Calculated properties

monoclinic hafnia [#14], vanadium-for-hafnium substitution, charge -1, spin 1, about C1 symmetry, nucleus: V with 7 O at 2.02 to 2.30 Å, part of the defect and with the most spin
functional: HSE06 hybrid DFT
remark: transition-metal guests' couplings missed their lab check; the orbital term is left out, and may be large
⁵¹V HFC tensor eigenvalue with the smallest absolute value: -96.9 MHz
⁵¹V principal hyperfine parameter A$_{ii}$ of intermediate magnitude: -144 MHz
principal ⁵¹V hyperfine coupling constant of largest magnitude: -184 MHz
⁵¹V isotropic HFCC (core polarisation only): -241 MHz